DFT results

ωB97M-V/C-PCM//B3LYP-D4 predicts that H3O⁺-assisted hydrolysis of Si(OH)F2–OSiH3 (a cluster mimicking SiO2) at the Si–O bond in water (1 further explicit water, etchant at 1 mol/L, associative path) (remark: this method missed its lab check; with so few waters the barrier may be far off) has a Gibbs free energy barrier at 25 °C (largest rise from the reactants or any preceding minimum) of 104.3 kJ/mol and a common logarithm of the transition-state theory (TST) rate per bond per second in 1 molar etchant at 25 °C of -5.5.